Q: What does B3LYP-D4/C-PCM give for TS1 for Zr–O cleavage by H3PO4 in the ZrO2 cluster model Zr(OH)3-OZr(OH)3 in aqueous solution (2 further explicit waters, etchant at 1 mol/L, a path on which the metal first binds the new group; at this point: Zr-O forms)?
A: The zirconium–oxygen separation along the bond to the leaving group is 1.951 angstrom, the magnitude of the imaginary wavenumber is 90 1/cm, the incipient Zr–O bond length is 3.276 angstrom and the forming bond–leaving group bond angle is 79 deg.

Q: What does B3LYP-D4/C-PCM give for the first transition state in the aqueous cleavage of the Zr-O bond of Zr(OH)3-OZr(OH)3 (a cluster model of ZrO2) by HO2⁻ (keeping its O-O bond) (3 further explicit waters, etchant at 1 mol/L, a path on which the metal first binds the new group; at this point: Zr-O forms)?
A: The zirconium–oxygen separation along the bond to the leaving group is 2.149 angstrom, the magnitude of the imaginary wavenumber is 122 1/cm, the incipient Zr–O bond length is 3.097 angstrom and the forming bond–leaving group bond angle is 72 deg.

Q: What does B3LYP-D4/C-PCM give for the second intermediate species formed as HF splits the zirconium–oxygen bond of Zr(OH)3-OZr(OH)3 (a cluster mimicking ZrO2) in aqueous solution (4 further explicit waters, etchant at 1 mol/L, a path on which the metal first binds the new group; at this point: with the bond whole and a new group other than water on the metal)?
A: The zirconium–oxygen separation along the bond to the leaving group is 2.202 angstrom, the new Zr–F bond length is 2.027 angstrom and the angle between the newly bound group and the leaving group at the reaction center is 83 deg.

Task: estimate the B3LYP-D4/C-PCM result for intermediate 3 for the H3PO4-mediated scission of the Zr–O bond in Zr(OH)3–OZr(OH)3 (model cluster for ZrO2) in water (no further explicit waters, etchant at 1 mol/L, a path on which the metal first binds the new group; at this point: with the bond whole and a new group other than water on the metal).
Answer: zirconium–oxygen separation along the bond to the leaving group 2.293 angstrom